Calculated properties

| crystal | symmetry | case | theory | remark | result |
|---|---|---|---|---|---|
| ZnC4H2O4 | C2/c | point defect P(C) (next to 1 H), with 12.5% phosphorus | DFT (PBEsol) | - | net magnetic moment of the simulation cell (spin only) 1 μ_B; maximum spin magnetic moment on a single atom 0.139 μ_B |
| SnPtO4 | C2/m | two-dimensional crystal, 1 monolayer | HSE06+D3 | - | CBM depth below vacuum 4.82 eV |
| HfNbMnCo (1 1 0) | F-43m | thickness t = 8.7 Å | HSE06 hybrid DFT | doubtful: it includes the strain energy of another functional's geometry | E_surf 1.75 J/m2 |
| CaLaS2 | P4/mmm | - | DFT (PBEsol) | - | ΘD (elastic) 370.6 K |
| MgHfAs2 (11-20) | R-3m | thickness t = 11.4 Å | r²SCAN+D3(BJ) | - | CBM depth below vacuum 4.35 eV |
| Au2CuIn2Sn | P-4m2 | point defect Cd(In) (4-fold site), 1 out of 8 | HSE06 hybrid DFT | doubtful: it includes the strain energy of another functional's geometry | substitution energy 0.29 eV |
| WSi4C5 | R3m | - | GFN1-xTB (tight binding) | - | elastic constant C33 411.9 GPa; elastic constant C44 90.37 GPa; polycrystalline Poisson's ratio ν (Hill average) 0.267 |
| K2SrThSe4 | P2/m | point defect Cl(Se) (next to 3 K, 2 Sr and 1 Th), 1 out of 16 | DFT (PBEsol) | doubtful: the moment doesn't fit the electron count, so bands are partly filled on this k-mesh | theoretical largest gap near EF 2.052 eV; theoretical energy separation between the highest filled and lowest empty states 0.000 eV |
| KYO2 (11-20) | P63/mmc | thickness t = 5.1 Å | N12-SX | - | ionization potential (IP) 3.58 eV |
| Ag7Cu3 (1 1 0) | P4mm | thickness t = 8.0 Å | optPBE-vdW | - | work function φ 4.54 eV |
| LuWO4 | C2/c | - | BEEF-vdW | - | theoretical electronic band gap 0.00 eV |
| Y3TaO7 | P-1 | point defect P(O) (site 1 of 7), 1 out of 28 | DD-r²SCANH | - | theoretical largest gap near EF 2.765 eV; theoretical energy separation between the highest filled and lowest empty states 2.765 eV; net magnetic moment of the simulation cell (spin only) 1 μ_B; maximum spin magnetic moment on a single atom 0.509 μ_B |
| Rb2NbI6 | Fm-3m | - | PET-OMAD-S (machine-learned potential) | - | polycrystalline Poisson's ratio ν (Hill average) 0.284; polycrystalline longitudinal sound velocity 2.145 km s⁻¹; transverse sound velocity vt of the polycrystalline aggregate 1.179 km s⁻¹; ΘD (elastic) 115.2 K |
| La2ScPt4Al3 | P-4m2 | neutral point defect Sc(Pt) (site 1 of 3), 30-atom simulation cell | r2SCAN meta-GGA | - | mean outward displacement of first-shell atoms from the defect site 0.216 angstrom; largest displacement magnitude among host-lattice atoms 0.238 angstrom |
| CuSeO4 | Pnma | point defect N(O) (1-fold site), 1 out of 32 | DFT (PBEsol) | doubtful | density of states within about 0.4 eV of the Fermi energy 0.315 states/eV per atom; spin polarisation near the Fermi level -48.02 %; net magnetic moment of the simulation cell (spin only) 8.941 μ_B |
| K2BaSnI6 | R3 | - | SCAN0 | - | theoretical largest gap near EF 4.489 eV; theoretical energy separation between the highest filled and lowest empty states 4.489 eV |
| Mg7Ga4 | P-6m2 | neutral point defect Mg(i), 33-atom supercell, Mg-rich conditions | DFT (PBEsol) | - | E_f 0.56 eV |
| K2NaInBr4 | P2/m | point defect Pb(Na), 1 out of 4 | HSE06 hybrid DFT | - | theoretical largest gap near EF 2.013 eV; theoretical energy separation between the highest filled and lowest empty states 1.292 eV; net magnetic moment of the simulation cell (spin only) 1 μ_B; maximum spin magnetic moment on a single atom 0.411 μ_B |
| MgC2 | P42/mnm | (100) surface, 15.7 Å film | HISS | - | theoretical min. direct gap 4.391 eV |
| In7GaSe7S | Pm | neutral point defect O(i), 32-atom cell, chemical potentials of the pure elements | MACE-MPA-0+D3(BJ) (machine-learned potential) | - | E_f -2.35 eV |
| UAg2Tl2Se4 (0 1 0) | C2/m | thickness t = 6.3 Å | PBEsol+SOC | - | net spin moment 0.04 μB per atom |
| Cu3Au-type MnPt3 | - | point defect Li(Pt), 1 out of 24 | r2SCAN meta-GGA | doubtful: it includes the strain energy of another functional's geometry | substitution energy -0.32 eV |
| Cd5HgS4Te2 | P1 | point defect Cl(S) (site 3 of 4), 1 out of 16 | DFT (PBEsol) | - | substitution energy 0.12 eV |
| ZrTe | - | neutral Zr-on-Te antisite in a sheet, 36-atom cell | HSE06 hybrid DFT | doubtful | ionization potential (IP) 3.82 eV |
| Ba3ZrFe2O9 | P-3m1 | point defect Ca(Ba) (site 2 of 2), 1 out of 9 | MS1 | - | net magnetic moment of the simulation cell (spin only) 24 μ_B |
| Rb2LiTiCl6 | P-3m1 | (10-10) surface, 12.1 Å film | r2SCAN meta-GGA | - | CBM depth below vacuum 3.34 eV |
| WRu2Pt | Cmcm | - | MACE-MPA-0 (machine-learned potential) | - | modulus of rigidity (Hill average) 157.5 GPa; E_Hill 410.7 GPa; maximum zone-centre vibrational frequency of the computational cell 219.2 cm-1; polycrystalline Poisson's ratio ν (Hill average) 0.304; polycrystalline longitudinal sound velocity 5.839 km s⁻¹; transverse sound velocity vt of the polycrystalline aggregate 3.099 km s⁻¹ |
| epsilon-Fe | - | point defect Nb(Fe), 1 out of 36 | DFT (PBEsol) | doubtful: it relaxed to a cell whose proportions differ from the given one's by over 8% | substitution energy 0.77 eV |
| Ca2YPt9 | C2/m | point defect Sr(Ca), 1 out of 6 | r2SCAN meta-GGA | - | substitution energy 0.38 eV |
| KAgF6 | R-3m | - | r2SCAN meta-GGA | - | theoretical min. direct gap 1.785 eV |
| UCu2As2 (11-20) | P-3m1 | thickness t = 4.0 Å | DFT (PBEsol) | - | work function φ 4.06 eV |
| Mg2Mn2Te3Se | Fmm2 | - | DFT (PBEsol) | not the ground state | theoretical density 4.285 g/cm3; mean nearest-neighbour distance 2.606 angstrom; lattice constant a 8.819 angstrom; b-axis length 8.833 angstrom; lattice constant c 12.34 angstrom; average distance between Te and its 4 nearest neighbours 2.742 angstrom |